{"compound": "reaction Ru(EtCp)2(g) + 31/2 O2(g) → Ru(s) + 14 CO2(g) + 6 H2(g) + 3 H2O(g)", "method": "RPBE//rev-vdW-DF2", "remark": "this method missed its lab check, putting depositions too far uphill", "reaction energy from total electronic energies [eV]": -60.91, "free energy change of the reaction at 200 °C, 1 bar of each gas [eV]": -65.18, "free energy change of the reaction at 300 °C, 1 bar of each gas [eV]": -65.92, "free energy change of the reaction at 400 °C, 1 bar of each gas [eV]": -66.69}
{"compound": "gas-phase dissociative electron attachment e⁻ + SbMe2Ph → SbMe2 + Ph⁻", "method": "CCSD(T)//ωB97X-D3(BJ)", "remark": "not checked against measurements", "thermochemical onset at 0 K [eV]": 1.89}
{"compound": "AlN2Ti", "space_group": "No. 141", "system": "substitutional antimony on the aluminum site (Sb_Al), an ordered alloy", "method": "RPBE on r2SCAN geometries", "remark": "not checked against measurements", "dissolution energy of Sb with elemental bulk Sb and Al as reference states [eV]": 7.03}
{"compound": "Hf0.5Zr0.5O2:Gd (Pca2₁, 12.5% cation-site substitution, 3.12% of O sites vacant for charge balance)", "system": "(001) film at +2% biaxial strain, one quasi-random Hf14Zr14Gd4O62 cell, uniform polarization reversal with oxygen crossing the cation planes, through Pbcm", "method": "LDA", "remark": "the same calculation in r2SCAN+rVV10 missed its lab check; real films switch at far lower fields", "forward intrinsic coercive field (maximum-slope estimate from the switching path) [MV/cm]": 17.7, "backward intrinsic coercive field (maximum-slope estimate from the switching path) [MV/cm]": 27.1}
{"compound": "rearranged form of amorphous HfO2 with F", "system": "recoil ejection of HfF from the surface, kick along the outward normal to the group HfF as a whole with ligands that it shared with its neighbours, which has 4 Hf-O, 2 Hf-F and 1 F-Hf bonds to the surface and whose Hf lies 3.49 Å below the highest atom, 1.19 nm² cell at 0 K", "method": "r2SCAN molecular dynamics", "remark": "not checked against measurements; a learned potential made the glass", "estimated outward translational kinetic energy of emitted HfF3O far from the surface, given a recoil of 26.12 eV [eV]": 1.56, "estimated outward translational kinetic energy of emitted HfF3O far from the surface, given a recoil of 28.01 eV [eV]": 3.04, "estimated outward translational kinetic energy of emitted HfF3O far from the surface, given a recoil of 30.76 eV [eV]": 4.76}
{"compound": "polar orthorhombic (Pca21) HfO2 with Al on 12.5% of the cation sites and Mo on 6.25% of the cation sites", "system": "stress-free, one quasi-random Hf26Al4Mo2O64 cell, uniform polarization reversal with oxygen crossing the cation planes, through Pbcm", "method": "HSE06 on r2SCAN+rVV10 geometries", "remark": "not checked against measurements", "ΔEsw (switching barrier) [meV per formula unit]": 211.3}
{"compound": "hydroxylated (101) face of α-cristobalite SiO2 with 4.9 OH nm⁻² present as single silanols", "system": "band of the torsion of CH3 bonded to N (mixed with the skeletal bend at Hf bonded to three N and O; rock of CH3 bonded to N; 2 modes per cell) at the reacting site after the step Zn-O-H* + Hf(NMe2)4 → Zn-O-Hf(NMe2)3* + HNMe2 (earlier: ZnMe2 binds at O-H and loses Me as CH4, then H2O replaces the grafted group's Me with OH, releasing CH4), 1.6 nm² cell", "method": "r2SCAN+rVV10", "remark": "the product may have lower forms", "fraction of the band's vibrational character from the assigned motion [%]": 59}
{"compound": "monoclinic (P21/c) HfO2 with Mg on 6.25% of the cation sites and W on 6.25% of the cation sites", "system": "stress-free, one quasi-random Hf28Mg2W2O64 cell", "method": "r2SCAN+rVV10", "average dynamical charge of Mg, Born (transverse) [e]": 2.37, "average dynamical charge of Hf, Born (transverse) [e]": 5.16, "average dynamical charge of W, Born (transverse) [e]": 6.76, "average dynamical charge of O, Born (transverse) [e]": -2.54}
{"compound": "C3≡Si• dangling bond near the SiO2/4H-SiC(11-20) interface", "system": "0.8 Å into the 4H-SiC from interface 1, total charge 0, reaction: Si-H + H2O → Si-OH + H2", "method": "r²SCAN", "remark": "one path at one site in one model; the reactants have a lower arrangement; the products have a lower arrangement; not checked against measurements", "reaction energy, ΔE [eV]": 1.20}
{"compound": "amorphous InGaO_x (In/Ga = 1/5)", "system": "Ga atom (bonded to 4 O; 3.68 Å from the defect) at an O vacancy holding one H (charge +1; as H on metal; the missing O was bonded to 1 In and 2 Ga; nearest metals Ga at 1.9 Å, Ga at 2.1 Å, In at 2.2 Å, Ga at 3.6 Å and Ga at 3.6 Å)", "method": "r²SCAN", "remark": "not checked against measurements; a learned potential made the glass; without the cell's charged background, about 0.2 eV higher per unit of positive charge; with the core hole its sign may differ", "initial-state ΔBE(Ga 1s) vs. the Ga mean in the defect-free film [eV]": 0.16, "Ga 1s binding energy shift in the initial-state approximation, relative to the same atom without the defect [eV]": 0.15}
{"compound": "aqueous-phase redox equilibrium [GeCl2(OH)3]⁻ + 2 e⁻ + 2 H⁺ ⇌ [GeCl2(OH)]⁻ + 2 H2O", "method": "r2SCAN-D4/SMD//B3LYP-D4 with no outer waters", "remark": "the same calculation in ωB97M-V/SMD missed its lab check; the method's mean absolute error on like measurements is 0.26 V", "standard electrode potential vs SHE [V]": -0.13}
{"compound": "borosilicate glass (BSG) with 4 B atoms per 15 Si atoms (Si30B8O72 cell)", "system": "one triplet O2 molecule, at one cell's lowest site, centred 3.15 Å from the nearest atom of the undisturbed glass, closest contact O to O 3.18 Å", "method": "PBE0-D3(BJ) on r2SCAN+rVV10 geometries", "remark": "not checked against measurements; the glass is a bond-switching model; the search can miss sites where the gas takes an electron or reacts", "energy of solution from the gas phase (negative if energetically favourable) [eV]": -0.24}
{"compound": "the reaction Ir(CH2CHCHCH2)(Cp)* → Ir(Cp)* + CH2CHCHCH2* on Ir(211) precovered with 7.7 NH per nm²", "system": "1.82 nm² cell", "method": "harmonic transition-state theory on RPBE//rev-vdW-DF2", "remark": "the barrier may be too high, as the path starts above the reactants' lowest state; any barrier to entering the layer is left out; may be too fast, as any rise to the separated fragments isn't counted", "log10(sr) at 300 °C, with sr the reactive sticking coefficient without blocking by the layer": -15.4}
{"compound": "SnSSe (Se-Sn-S from the bottom) on HfSe2 bilayer with both layers on AbC sites", "system": "sites lettered from the bottom, anions in capitals, strained to a common lattice", "method": "rev-vdW-DF2", "remark": "not checked against measurements", "electrostatic potential offset between vacuum plateaus (top minus bottom) [mV]": -367.7, "interlayer shear mode of rigid layers [cm^-1]": 15.5, "rigid-layer LBM frequency [cm^-1]": 29.3}
{"compound": "I-precovered (5.6 atoms/nm²) Si termination of tetragonal WSi2(112) with one H adatom added", "system": "1.24 nm² cell", "method": "r2SCAN+rVV10//rev-vdW-DF2", "remark": "the same calculation in rev-vdW-DF2 missed its lab check on clean surfaces; the surface itself rearranges; the layer has a lower arrangement that the search missed; may include a further rebuilding of the surface", "E_form (ref. H2(g)) [eV]": -0.33, "change in adsorption energy relative to the clean surface (positive = weaker binding) [eV]": 0.36}
{"compound": "the gas-phase ion-pair formation e⁻ + Hf(OMe)4(py) → Hf(OMe)3(py)⁺ + OCH3⁻ + e⁻", "system": "py: pyridine", "method": "B2GP-PLYP-D3(BJ)//ωB97X-D3(BJ)", "remark": "not checked against measurements", "thermochemical onset at 0 K [eV]": 7.35}
{"compound": "Cu diffusion along the Σ5 (001) twist grain boundary in fcc Rh", "method": "r²SCAN", "remark": "this method missed its lab check; may depend on the cell's width", "segregation energy relative to the most stable site in bulk Rh (negative = favourable) [eV]": -0.21}
{"compound": "the reaction MoH2(EtCp)2* → MoH(EtCp)2* + H* on Mo(110) precovered with 9.1 CO per nm²", "system": "1.75 nm² cell", "method": "optB88-vdW//rev-vdW-DF2", "remark": "the same calculation in rev-vdW-DF2 missed its lab check on clean surfaces' barriers", "saddle-point energy with respect to the gaseous reactant [eV]": -2.57, "transition-state energy relative to that on the clean surface, both referenced to the gas phase [eV]": 1.85}
{"compound": "palladium silicide (Pd2Si)", "space_group": "No. 189", "system": "silver diffusing by the vacancy mechanism, on Pd's site, paired with a vacancy of Pd", "method": "r²SCAN", "remark": "not checked against measurements; activation energies built on it missed their lab check", "activation energy for migration in three dimensions [eV]": 1.22, "energy of the highest solute–vacancy exchange transition state above the lowest-energy solute–vacancy pair [eV]": 0.34}
{"compound": "gaseous Cu3(C11H24N3)2(NMe2) (C11H24N3 has SMILES CN(C)C(=NC(C)(C)C)[N-]C(C)(C)C)", "system": "from the crystal with space group P21/c, 4 formula units per primitive cell", "method": "rev-vdW-DF2", "μ [D]": 1.99, "average Cu-N bond distance [Å]": 1.888, "average bridged Cu–Cu distance [Å]": 2.667}
{"compound": "intermediate in the gas-phase ligand-exchange reaction WOF4 + Al(C2H5)3 → WO(C2H5)F3 + Al(C2H5)2F", "system": "singlet, with both the old and the new bonds", "method": "ωB97X-V", "d(W–F) for the bond broken by the reaction [Å]": 2.01, "W–F Mayer BO (bond cleaved in the reaction)": 0.55, "d(Al–C) for the bond broken by the reaction [Å]": 2.11, "Al–C Mayer BO (bond cleaved in the reaction)": 0.62, "W-C internuclear distance for the bond formed in going from reactants to products [Å]": 2.54, "Mayer bond order for the tungsten–carbon bond established in the course of the reaction": 0.42}
{"compound": "single F-for-O substitution in an amorphous oxide with cation composition In:Ga:Zn = 3:2:1", "system": "at an O site originally bonded to Ga at 1.87 Å, Zn at 2.04 Å, Zn at 2.09 Å, In at 2.10 Å", "method": "HSE06 (relaxed in HSE06)", "remark": "a learned potential made the glass; not checked against measurements; one site in one model; one of its charges may have a lower form; includes a lasting rearrangement of the glass", "Ec − ε(+1/−1) [eV]": -1.07}
{"compound": "gallium nitride (GaN)", "system": "fluorine–boron defect pair (F_i–B_Ga), charge -1, C3v symmetry, local vibrational mode: the 6th highest of 7, 2-fold degenerate, in a phonon gap", "method": "r²SCAN", "fraction of the mode's kinetic energy on an N atom 1.63 Å from the defect's B (larger fraction of 2 such atoms)": 0.21, "fractional contribution to the kinetic energy of the mode from one nitrogen atom located 1.62 Å from the defect boron": 0.21, "mode kinetic energy fraction on the defect B": 0.19, "kinetic energy distribution (KED) fraction for the more weakly contributing of 2 N atoms located 1.63 Å from the defect B": 0.17, "mode kinetic energy fraction on the defect F": 0.02}
{"compound": "SnF4 (001) surface", "system": "reaction Sn* + 4 F* + 4 H2O(g) → Sn vacancy + Sn(OH)4(g) + 4 HF(g) at a top Sn atom (originally bonded to 6 F), 1.65 nm² cell", "method": "rev-vdW-DF2//r2SCAN+rVV10", "remark": "r2SCAN+rVV10 missed its lab check on which materials etch", "ΔE_overall per atom removed [eV]": 4.31}